Computed values

According to RPBE, migration of H along a Σ3 [1-10](111) symmetric tilt grain boundary in fcc-Ir (remark: the same calculation in r2SCAN missed its lab check) has an E_a along [1-10], with any defect formation energy included of 0.29 eV, an E_a along [11-2], with any defect formation energy included of 0.29 eV, an activation energy difference relative to bulk diffusion, along the easiest direction of -0.02 eV and a Q_gb,min − Q_bulk + E_seg of -0.03 eV. According to RPBE, GB diffusion of Ta in bcc Mo (along the Σ5(310)[001] STGB) (remark: the same calculation in r2SCAN missed its lab check) has an E_a along [1-30], with any defect formation energy included of 3.30 eV. At the PBEsol level, Ti diffusion along the (11-21)[1-100] symmetric tilt grain boundary in hcp Ru (remark: the same calculation in r2SCAN missed its lab check) shows an E_a along [1-100], with any defect formation energy included of 3.47 eV, an E_a along [11-2-6], with any defect formation energy included of 3.49 eV, an activation energy difference relative to bulk diffusion, along the easiest direction of -1.85 eV and a Q_gb,min − Q_bulk + E_seg of -2.29 eV. At the RPBE level, grain boundary diffusion of Hf along the Σ5 (310)[001] symmetric tilt grain boundary in fcc Rh (remark: the same calculation in r2SCAN missed its lab check) shows an E_a along [001], with any defect formation energy included of 2.12 eV. At the PBEsol level, C diffusion along the Σ9 (221)[1-10] symmetric tilt grain boundary in fcc Cu (remark: the same calculation in r2SCAN missed its lab check) shows an E_a along [1-10], with any defect formation energy included of 0.37 eV, an E_a along [11-4], with any defect formation energy included of 1.24 eV, an activation energy difference relative to bulk diffusion, along the easiest direction of -0.82 eV and a Q_gb,min − Q_bulk + E_seg of -1.57 eV.